Calculated properties

With HSE06 hybrid DFT, we obtain for CdZn₄S₂Te₃ (space group #160) a calculated band-gap energy of 1.3 eV.
Calculations on Mg₂SiO₄ (dimagnesium silicate) (space group #164) (under uniaxial strain of +2.4% in the [1-100] direction) with HSE12 yield a calculated band-gap energy of 7.1 eV. When unstrained Mg2SiO4 (forsterite, Pnma) is measured, the band gap is 8.7 eV (300 K, normal-incidence specular reflectance).
With HSE06 hybrid DFT, we obtain for Ca2PtInN (space group P4/mmm) a calculated band-gap energy of 0.0 eV.
With HSE06 hybrid DFT, we obtain for KLiTe (space group P-6m2) (on the lattice of KLiSe) a calculated band-gap energy of 3.0 eV.
Calculations on CoBr3 (space group C2/m) (on the lattice of IrBr3) with r2SCAN+rVV10 yield a calculated band-gap energy of 1.2 eV.
Calculations on RbKCd2P2 (space group P-3m1) with BEEF-vdW yield a calculated band-gap energy of 0.2 eV.
With GGA-PBEsol, we obtain for Ga₂BAs₃ (space group #156) (remark: doubtful: the gap is so narrow that the bands may be crossed or inverted) a calculated band-gap energy of 0.1 eV.
Calculations on CuPO₄ (space group #82) (at the lattice parameters of CuAsO₄) with HSE06 hybrid DFT yield a calculated band-gap energy of 1.6 eV.
Calculations on BeCN₂ (space group #119) (under uniaxial strain of -2% in the [001] direction) with HSE06 hybrid DFT yield a calculated band-gap energy of 5.1 eV.
Calculations on GeClBr (space group #12) with HSE06 hybrid DFT yield a calculated band-gap energy of 3.3 eV.
Calculations on ZrSi₂O₆ (space group #8) (at the lattice parameters of ZrTi₂O₆) with r2SCANh yield a calculated band-gap energy of 4.5 eV.
With WC, we obtain for NaAl₂BiO₆ (space group #146) (at the lattice parameters of NaTi₂BiO₆) a calculated band-gap energy of 0.6 eV.
Calculations on HfTiNi₂Ge₂ (space group #160) with HISS yield a calculated band-gap energy of 0.7 eV.
With HSE06 hybrid DFT, we obtain for zinc-blende aluminium arsenide (+2.4% [001]/[110] shear strain) a calculated band-gap energy of 2.0 eV. In the lab, unstrained AlAs (F-43m) shows a band gap of 2.16 eV (approximate).
With B1WC, we obtain for BAl₂P₂As (space group #119) a calculated band-gap energy of 1.6 eV.
Calculations on Ti3S5Se (space group Cm) (on the lattice of Hf3S5Se) with HSE06+D3(BJ) yield a calculated band-gap energy of 0.9 eV.
With r2SCAN+D3(BJ), we obtain for Pt2Se3Te (space group P3m1) (at 1 GPa) a calculated band-gap energy of 0.0 eV.
With GLLB-SC, we obtain for Zr₃Pt₄P₄ (space group #121) a calculated band-gap energy of 0.9 eV.
Calculations on BaMn₂SbAs (space group #107) with HSE06 hybrid DFT (remark: not the ground state; doubtful: it relaxed to a cell whose proportions differ from the given one's by over 8%) yield a calculated band-gap energy of 0.0 eV.
With HSE06 hybrid DFT, we obtain for Rb₄AuI₂Cl (space group #10) a calculated band-gap energy of 4.1 eV.
Calculations on Sc₃Ti₃Ru₂Al₄ (space group #139) (+2.25% [100]/[001] shear strain) with HISS yield a calculated band-gap energy of 0.0 eV.
With r2SCAN+SOC, we obtain for CaAu₂AgZn₂ (space group #164) (-3% isotropic strain within the (0001) plane) a calculated band-gap energy of 0.0 eV.
Calculations on Ca₂Cu₂NAs (space group #187) with HISS yield a calculated band-gap energy of 0.0 eV.
With DFT-LDA, we obtain for CsSrP (space group P4/nmm) a calculated band-gap energy of 1.3 eV.
Calculations on ZnWO₄ (zinc tungsten oxide) (space group #13) (+2.4% [001] uniaxial strain, lateral dimensions fixed) with HSE06 hybrid DFT yield a calculated band-gap energy of 4.4 eV.
Calculations on Ga₄SbAsBi₂ (space group #82) with r2SCAN meta-GGA yield a calculated band-gap energy of 0.0 eV.
Calculations on Ga3NP2 (space group Imm2) (-0.8% biaxial strain in the (001) plane) with DFT-LDA yield a calculated band-gap energy of 0.3 eV.
Calculations on Li₂TiN₂ (space group #164) with LDA+U yield a calculated band-gap energy of 1.3 eV.
Calculations on TiTaIn₂ (space group #123) with SCAN+rVV10 yield a calculated band-gap energy of 0.0 eV.
With SCAN+rVV10, we obtain for In₄GaAlP₂As₄ (space group #1) a calculated band-gap energy of 0.8 eV.
With HSE06 hybrid DFT, we obtain for perovskite barium metastannate a calculated band-gap energy of 2.6 eV. As measured, it has a band gap of 3.1 eV (perovskite).
Calculations on SrCaTi₂O₆ (space group #44) with HSE06 hybrid DFT yield a calculated band-gap energy of 3.7 eV.